Simulation summary

- product state of O-H* + RuCp2 → O-Ru(C5H5)* + CpH on amorphous TiO2 with 4.1 OH per nm², H2 adsorbed, cell footprint 1.46 nm²: r2SCAN+rVV10 (remark: not checked against measurements; includes a rearrangement of the surface; one patch of a glass that a learned potential made) energy of molecular adsorption, with negative values meaning bound -0.39 eV
- a-Al2O3 surface covered with fluorine at 7.2 atoms/nm², bis(ethylcyclopentadienyl)ruthenium adsorbed, cell footprint 1.11 nm²: transition-state theory on optB88-vdW//r2SCAN+rVV10 (remark: not checked against measurements; one patch of a glass that a learned potential made; the slab has a lower form) activation energy for molecular desorption from the Arrhenius equation at 250 °C 1.29 eV, base-10 logarithm of the rate constant for desorption of the intact molecule in s⁻¹ at 150 °C 2.2, base-10 logarithm of the rate constant for desorption of the intact molecule in s⁻¹ at 250 °C 5.2, base-10 logarithm of the rate constant for desorption of the intact molecule in s⁻¹ at 350 °C 7.2, base-10 logarithm of the rate constant for desorption of the intact molecule in s⁻¹ at 450 °C 8.6
- clean TiN (100) facet, reaction Si2Cl6 → SiCl3* + SiCl3* at a full inhibitor layer of butanethiol (bound by BuSH → C4H9S* + ½ H2; 5.6 per nm²), less one molecule per cell,, 10 Pa gas pressure, 1.78 nm² cell: transition-state theory on r2SCAN+rVV10 (remark: not checked against measurements; from a constrained structure, not a true saddle; the reference layer relaxed to a lower form; with estimated vibrations) base-10 logarithm of the Arrhenius A factor for reaction from the adsorbed precursor state in s⁻¹ at 400 °C 11.8, log10 of the rate constant from the adsorbed state in s⁻¹ at 400 °C -14.2
- clean W(110) surface, reaction HfCpCl3 → C5H4Cl3Hf* + H* (by C-H scission; HfCpCl3 = trichloro(cyclopentadienyl)hafnium) at a full inhibitor layer of aniline (bound by aniline → C6H6N* + ½ H2; 2.7 per nm²), 10 Pa gas pressure, 1.48 nm² cell: transition-state theory on optB88-vdW//r2SCAN+rVV10 (remark: not checked against measurements; with estimated vibrations) activation energy of the reaction from the adsorbed state, from the local Arrhenius slope at 250 °C 1.46 eV, log10 of the rate constant from the adsorbed state in s⁻¹ at 250 °C -1.8, common logarithm of the rate coefficient for the reverse process (per second) at 250 °C 7.1, log10 of the reaction probability per surface collision at 250 °C -12.4
- H-terminated 4H-SiC(0001) (one H per surface Si atom), (cyclopentadienyl)tris(dimethylamido)hafnium adsorbed, cell footprint 0.98 nm²: HSE06-D3(BJ)//r2SCAN+rVV10 (remark: not checked against measurements; on the hexagonally stacked one of this polytype's two terraces) energy of molecular adsorption, with negative values meaning bound -0.80 eV
- clean Cu(111) surface, reaction Ru(dmpd)2 → Ru(dmpd)* + dmpd* (Ru(dmpd)2 = bis(2,4-dimethylpentadienyl)ruthenium), 10 Pa gas pressure, 1.48 nm² cell: transition-state theory on r2SCAN+rVV10 (remark: this method missed its lab check on sticking probabilities; from a constrained structure, not a true saddle; with estimated vibrations) base-10 logarithm of the Arrhenius A factor for reaction from the adsorbed precursor state in s⁻¹ at 250 °C 12.6, log10 of the rate constant from the adsorbed state in s⁻¹ at 250 °C -0.6
- methylated amorphous SiO2 (a model of SiOCH), with 2.8 Si-CH3 and 1.4 OH per nm², reaction O-H* + Ni(dmap)2 → O-Ni(dmap)* + Hdmap (Ni(dmap)2 = bis(1-dimethylamino-2-propoxo)nickel), 1.45 nm² cell, gas at 10 Pa: transition-state theory on optB88-vdW//r2SCAN+rVV10 (remark: r2SCAN+rVV10 missed its lab check on sticking probabilities; a lower path may exist; a spin crossing wasn't calculated; its electronic state is in doubt; one patch of a glass that a learned potential made; the slab may have a lower form) log₁₀ of the net reaction rate per surface site (s⁻¹) at 150 °C, side reactions ignored -1.0, log₁₀ of the net reaction rate per surface site (s⁻¹) at 250 °C, side reactions ignored 2.6, log₁₀ of the net reaction rate per surface site (s⁻¹) at 350 °C, side reactions ignored 3.2, log₁₀ of the net reaction rate per surface site (s⁻¹) at 450 °C, side reactions ignored 3.4
- amorphous WO3 with 4.1 OH per nm² (a model of tungsten's native oxide), H2O adsorbed on a full inhibitor layer of butylphosphonic acid (bound by BuPO3H2 + OH* → PC4H10O3* + H2O; 1.4 per nm²), 1.46 nm² cell: transition-state theory on optB88-vdW//r2SCAN+rVV10 (remark: r2SCAN+rVV10 missed its lab check on layers' densities and losses; one patch of a glass that a learned potential made) activation energy for molecular desorption from the Arrhenius equation at 250 °C 0.55 eV, base-10 logarithm of the rate constant for desorption of the intact molecule in s⁻¹ at 150 °C 9.9, base-10 logarithm of the rate constant for desorption of the intact molecule in s⁻¹ at 250 °C 11.1, base-10 logarithm of the rate constant for desorption of the intact molecule in s⁻¹ at 350 °C 12.0, base-10 logarithm of the rate constant for desorption of the intact molecule in s⁻¹ at 450 °C 12.6